DFT results

DFT (PBEsol) predicts that tetragonal LaZn3Si (No. 107) has a lowest zone-centre optic mode frequency (negative when imaginary) of 92.27 cm^-1, a 300 K lattice-scattering resistivity in the basal plane of 19.44 μΩ-cm, a phonon contribution to the c-axis resistivity at 300 K of 46.80 μΩ-cm, a λ of 0.298 and an electron MFP at 300 K of 10.20 nm. DFT (PBEsol) gives tetragonal LiYS2 (No. 141) (+0.8% equibiaxial strain in (001)) a lowest zone-centre optic mode frequency (negative when imaginary) of 104.9 cm^-1, a one-third of the trace of the high-frequency dielectric tensor of 6.290, an orientationally averaged refractive index in the long-wavelength limit of 2.508 and a Δn (n_e − n_o) of -0.045. DFT (PBEsol) gives tetragonal Mg8Cu2AlZn (No. 89) (uniaxial [001] strain of +1%) a lowest zone-centre optic mode frequency (negative when imaginary) of 100.7 cm^-1. DFT (PBEsol) predicts that rhombohedral LiRhSe2 (No. 160) has a lowest zone-centre optic mode frequency (negative when imaginary) of 153.2 cm^-1. DFT (PBEsol) predicts that AgLi2LaP2 (P-3m1) has a lowest zone-centre optic mode frequency (negative when imaginary) of 65.67 cm^-1. r2SCAN meta-GGA predicts that chalcopyrite CuBSe2 (I-42d) (-1.5% uniaxial strain along [110]) has a lowest zone-centre optic mode frequency (negative when imaginary) of 78.64 cm^-1, a one-third of the trace of the high-frequency dielectric tensor of 8.880 and an orientationally averaged refractive index in the long-wavelength limit of 2.980. DFT (PBEsol) predicts that cubic ZrRuCoGa (No. 216) has a lowest zone-centre optic mode frequency (negative when imaginary) of 193.4 cm^-1. DFT (PBEsol) predicts that orthorhombic IrAl5 (No. 47) (+0.8% equibiaxial strain in (010)) has a lowest zone-centre optic mode frequency (negative when imaginary) of 110.0 cm^-1. r2SCAN meta-GGA predicts that monoclinic GaAl3As3Sb (No. 8) (-0.5% equibiaxial strain in (100)) has a lowest zone-centre optic mode frequency (negative when imaginary) of 60.90 cm^-1. PET-OMAD-S (machine-learned potential) predicts that zinc aluminate spinel (No. 227) (uniaxial [110] strain of -0.75%) has a lowest zone-centre optic mode frequency (negative when imaginary) of 182.5 cm^-1. SevenNet-0 (machine-learned potential) predicts that NiCu2Al (F-43m) (on the lattice of PtCu2Al) has a lowest zone-centre optic mode frequency (negative when imaginary) of 116.2 cm^-1. PET-OMAD-S (machine-learned potential) predicts that orthorhombic Sn2PbSi5 (No. 35) (remark: metallic, and in good metals electrons carry most of the heat; the lattice part leaves out scattering by electrons, so may be too high) has a lowest zone-centre optic mode frequency (negative when imaginary) of 42.67 cm^-1, a Tr(κ_L)/3 at 300 K of 11.79 W m-1 K-1 and a lattice thermal conductivity (κ_xx + κ_yy + κ_zz)/3 at 300 K with one isotope per element of 12.21 W m-1 K-1.